DFT results

With PBEsol+DMFT, we obtain for LiLa2RuO6 (C2/m) (biaxially strained by -1.2% in the (001) plane) a largest long-lived d-shell local moment in the paramagnetic state of 2.287 μB and a largest instantaneous d-electron local moment of 2.616 μB.

With PBEsol, we obtain for HfTiCu (P4/nmm) (biaxially strained by +1.5% in the (110) plane) a density of electronic states g(E) within roughly 0.2 eV on either side of the Fermi level of 0.617 states/eV per atom, a strain-induced change in total energy of 4.223 meV/atom and a ⟨σ∥⟩ (tension positive) of 2.783 GPa.

Calculations on LuGa2Al4P7 (Imm2) (at 1 GPa) with PBEsol yield a direction-averaged hole mass mh (harmonic mean) of 0.490 mₑ.

With PBEsol, we obtain for V4CuTe8 (F-43m) a lowest optical phonon frequency at Γ (imaginary shown as negative) of 68.44 cm⁻¹.

Calculations on Ba5Hg (C2/m) with HSE06 yield a computed E_gap of 0.0 eV.

With PET-OMat-S+D3(BJ) (machine-learned potential), we obtain for Cs4Au2PAs (Amm2) a B0 of 20 GPa.

With HSE06, we obtain for Nb3Mo2Al (P4/mmm) a volume of 17 Å³/atom.

With HSE06, we obtain for chalcopyrite CuAlTe2 (biaxially strained by +3% in the (001) plane) an a-axis lattice constant of 6.253 Å, a cell parameter along the c axis of 11.61 Å, a volumetric mass density of 5.057 g cm⁻³, an avg. NN distance rNN of 2.643 Å, a shortest bond length from Al to its first coordination sphere of 2.649 Å and a maximum first-shell bond length around aluminum of 2.649 Å. Measurements on unstrained CuAlTe2 (I-42d) find a = 5.93 Å. Measurements on unstrained CuAlTe2 (chalcopyrite, I-42d) find a density of 5.5 g/cm³.